rutile (TiO2), hydrogen-gallium pair (H_i–Ga_Ti), charge -1, spin 1/2, about C1 symmetry, nucleus: Ti with 6 O at 1.95 to 2.04 Å, with the most spin
functional: HSE06
remark: hardly checked against measurements for such a metal; much of the isotropic part may be the PAW potential's error; the orbital term is left out, and may be large
principal ⁴⁷Ti hyperfine value (smallest in size): 11.4 MHz
principal ⁴⁷Ti hyperfine value (middle in size): 21.5 MHz
principal ⁴⁷Ti hyperfine value (largest in size): 56.5 MHz
core-polarization part of the isotropic ⁴⁷Ti hyperfine coupling: 47.9 MHz

beta-Ga2O3 (C2/m), Al on Ga's site next to Ti on Ga's site, charge 0, spin 1/2, on the Ga site with 6 O at a mean 2.00 Å and the Ga site with 6 O at a mean 2.00 Å, about C1 symmetry, nucleus: Ti with 6 O at 1.96 to 2.15 Å, part of the defect and with the most spin
functional: HSE06
remark: transition-metal guests' couplings missed their lab check; much of the isotropic part may be the PAW potential's error; the orbital term is left out, and may be large
principal ⁴⁷Ti hyperfine value (smallest in size): 15.4 MHz
principal ⁴⁷Ti hyperfine value (middle in size): 27.8 MHz
principal ⁴⁷Ti hyperfine value (largest in size): 73.2 MHz
core-polarization part of the isotropic ⁴⁷Ti hyperfine coupling: 60.8 MHz